compound, case, theory, remark, result
"initially bare Al(100), after adsorbing 6.3 H per nm²", 1.27 nm² cell, r2SCAN+rVV10, from a provisional projection, "initial-state average ICOHP of the back bonds to Al left unbroken, for surface Al that gains 1 added H neighbors -2.06 eV; avg. ICOHP (Al–Al back bonds, intact), after modification, surface Al bound to 1 added H -1.93 eV"
"HF/α-Al2O3(0001) adsorption system (5.1 molecules nm⁻², initially clean surface)", 1.37 nm^2 surface supercell, r2SCAN+rVV10, "a rebuilt layer, which a real surface needn't reach; from a provisional projection", average ICOHP of the intact O–Al back bonds before surface modification (lifted surface O bonded to 1 added H) -6.94 eV; ICOHP on the modified surface averaged over the intact backbonds to Al neighbors of a raised surface O bearing 1 added H -6.18 eV
"initially bare AlN(10-10), after adsorbing 6.5 HBr per nm²", 0.93 nm² cell, r2SCAN+rVV10, from a provisional projection, "initial mean ICOHP of intact N–Al backbonds, surface N later bonded to 1 added H -6.81 eV; final-state average ICOHP of the unbroken back bonds to Al of surface N atoms having 1 added H neighbours -5.55 eV"